Task: estimate the r2SCAN meta-GGA result for Ba2RuInO6 (Fm-3m) (+1.5% biaxial strain in the (111) plane, other dimensions held) (remark: not the ground state).
Answer: largest on-site spin moment 1.776 μ_B, total energy per atom referenced to zero strain 6.862 meV atom⁻¹ and direction-averaged in-plane stress σ_ip (positive for tension) 5.103 GPa

Q: What does RPA@r2SCAN give for rhombohedral ordered Ga0.5Al0.5Sb (R3m, no. 160)?
A: The formation enthalpy is -0.27 eV atom⁻¹.

Task: estimate the AM05 result for tetragonal ordered Ga0.8Al0.2P (I-4m2, no. 119).
Answer: harmonic average of the effective mass of holes over crystal directions 0.239 mₑ

Task: estimate the EV93 result for trigonal ordered Ga0.625Al0.375P (P3m1, no. 156).
Answer: harmonic average of the effective mass of holes over crystal directions 0.367 mₑ